Simulation summary

Calculations on bismuth at the carbon position (Bi(C)) in monoclinic tetraboron carbide (Cm) (Wyckoff 2a site, 6-fold coordinated by B, mean neighbour distance 1.74 Å) with DD-RSH-CAM yield a distance from the Bi atom to its nearest neighbour, B (charge +1) of 1.97 Å, a displacement of the Bi atom from the lattice site (charge +1) of 0.37 Å, a distance from the Bi atom to its nearest neighbour, B (charge -1) of 2.02 Å and a displacement of the Bi atom from the lattice site (charge -1) of 0.44 Å.
With PBEsol, we obtain for tetragonal (P42/nmc) HfO2 with La on 12.5% of the cation sites and compensating vacancies on 3.12% of the O sites, with the dopants filling adjacent cation planes in turn, normal to the polar phase's c axis (stress-free, Hf28La4O62 cell) (remark: not checked against measurements; the tetragonal cell is distorted, and is tetragonal only on average; the cell is held, and may deform if free) a mean optical permittivity of 5.10.
Calculations on a Si atom (bonded to C and 3 Cl, and to O of the surface) of intact adsorbed SiMeCl3 on a-HfO2 functionalized with OH at 6.7 groups/nm² (areal coverage of 0.84 per square nanometer) with r²SCAN ΔSCF on r²SCAN+rVV10 geometries (remark: its lab check passed, but had no case like this; one small patch, and a learned potential made the glass; at best metastable, as a reacted form is lower; a bond of the surface opens) yield a core-level Si 2p3/2 binding energy (from the vacuum level of the adsorbate-free surface, calibrated to one measured line) of 107.19 eV.
Calculations on N2H4* → 2 NH2* on CH2CHCH2-precovered Ir(111) (2.9 CH2CHCH2/nm²) (periodic surface cell of 1.03 square nanometres) with rev-vdW-DF2 (remark: the layer rearranges into a higher form than its reference, and a lower one may exist) yield a N-N distance in the transition state (breaking bond) of 1.82 Å, a magnitude of the transition state's imaginary frequency (rigid slab) of 354 cm-1, a net Bader charge on the adsorbate in the transition state of 0.05 e and a zero-point correction to the forward barrier of -0.08 eV.